Calculated properties

erlichmanite (osmium(IV) sulfide), (100) surface, S termination above Os, from the bulk band edges by r²SCAN → electron affinity 5.04 eV
monoclinic O6PdSe2(001) surface (space group P21/c), half a layer of O termination above half a layer of O and Se, from the bulk band edges by HSE06 → electron affinity 5.55 eV
trigonal GeO6SrW(11-22) surface (space group P312), half a layer of O termination above O, half a layer of O and SrGeW, from the bulk band edges by r²SCAN → electron affinity 5.38 eV
monoclinic ordered AgIn0.5Ga0.5TeSe(20-1) surface (space group C2), AgInTe2 termination above AgGaSe2, from the bulk band edges by HSE06 → electron affinity 4.57 eV
orthorhombic H8KN3(100) surface (space group C2221), 2 H termination above 2 H, N, 2 H, 2 N, 2 H and 2 K, from the bulk band edges by HSE06 → electron affinity 1.08 eV
ThNiSn (space group F-43m), (111) surface, ending in Sn over Ni, from the bulk band edges by HSE06 → electron affinity 4.09 eV
Rb2PuO2Cl4 (space group C2/m), (100) surface, ending in Rb over O, from the bulk band edges by HSE06 → electron affinity 4.43 eV
tetragonal Bi2Cu2O2SeTe(101) surface (space group P4mm), Bi termination above Cu, from the bulk band edges by r²SCAN → electron affinity 3.56 eV
monoclinic AuSbTe(110) surface (space group C2/c), AuTe termination above Sb, from the bulk band edges by r²SCAN+rVV10 → electron affinity 4.60 eV
monoclinic AgAsO6Sb(11-2) surface (space group C2/c), O termination above O and O, from the bulk band edges by r²SCAN → electron affinity 6.92 eV
rhombohedral Ba3Cr2S6(11-20) surface (space group R-3c), 2 Ba termination above 2 S, from the bulk band edges by r²SCAN → electron affinity 2.09 eV
Bi2MgO4 (space group C2/m), (31-2) surface, ending in Bi over O, from the bulk band edges by HSE06 → electron affinity 2.64 eV
orthorhombic BiCuO3(011) surface (space group Pnma), half a layer of O termination above half a layer of Cu, half a layer of O and Bi, from the bulk band edges by HSE06 → electron affinity 5.39 eV
fluor-topaz (Al2F2O4Si), (100) surface, half a layer of O2F4 termination above 2 Al, from the bulk band edges by r²SCAN → electron affinity 3.63 eV
rhombohedral Cu3STe3V(11-20) surface (space group R3m), CuTe termination above CuVTeS, from the bulk band edges by HSE06 → electron affinity 3.51 eV
monoclinic AuCuSe4(001) surface (space group P21/m), Se termination above Cu, from the bulk band edges by r²SCAN → electron affinity 4.87 eV
rhombohedral B6BaLi3NaO12(01-12) surface (space group R-3), O termination above B, from the bulk band edges by r²SCAN → electron affinity -0.01 eV
monoclinic Ca3IrO6(010) surface (space group P21/c), O termination above O, from the bulk band edges by r²SCAN → electron affinity 5.06 eV
beta-copper monoiodide(10-10) surface (space group P63mc), CuI termination above CuI, from the bulk band edges by HSE06 → electron affinity 2.81 eV [measured: CuI (F-43m): electron affinity = 2.1 eV]
monoclinic AgO8W2Y(11-1) surface (space group C2/m), Ag termination above half a layer of O, half a layer of O and O, from the bulk band edges by HSE06 → electron affinity 2.50 eV
monoclinic zinc diarsenide(001) surface (space group P21/c), 2 As termination above ZnAs, from the bulk band edges by HSE06 → electron affinity 4.33 eV
tetragonal Cu4S4Ti(001) surface (space group I-42m), Cu termination above 2 S, from the bulk band edges by HSE06 → electron affinity 4.42 eV
CuCdGaS3 (space group Cm), (010) surface, ending in CuCdGaS3 over CuCdGaS3, from the bulk band edges by r²SCAN → electron affinity 4.42 eV
triclinic Cs2GeLi2O4(101) surface (space group P-1), Li termination above 2 Cs, from the bulk band edges by HSE06 → electron affinity -0.84 eV
orthorhombic rubidium tetrathiotungstate(101) surface (space group Pnma), Rb termination above 2 S and S, from the bulk band edges by HSE06 → electron affinity 2.76 eV
orthorhombic potassium trichlorocadmate(101) surface (space group Pnma), Cl termination above K, from the bulk band edges by r²SCAN+rVV10 → electron affinity 3.24 eV
tetragonal Bi2OSr4(101) surface (space group I4/mmm), Sr termination above Bi, from the bulk band edges by r²SCAN+rVV10 → electron affinity 1.64 eV
tetragonal ordered Sr0.5Ca0.5ZnF4(101) surface (space group I-4), CaF termination above F, from the bulk band edges by r²SCAN → electron affinity 1.48 eV
hexagonal cadmium hydroxide chloride(10-10) surface (space group P63mc), half a layer of O2H2 termination above CdCl, from the bulk band edges by r²SCAN+rVV10 → electron affinity 4.68 eV
YSnF7 (space group P21/c), (100) surface, ending in F over F, from the bulk band edges by r²SCAN → electron affinity 4.85 eV
orthorhombic RuSi2(001) surface (space group Cmce), half a layer of Si termination above Ru, from the bulk band edges by HSE06 → electron affinity 3.38 eV
orthorhombic CrLa2N4(101) surface (space group Pnma), 2 N termination above La, from the bulk band edges by HSE06 → electron affinity 1.94 eV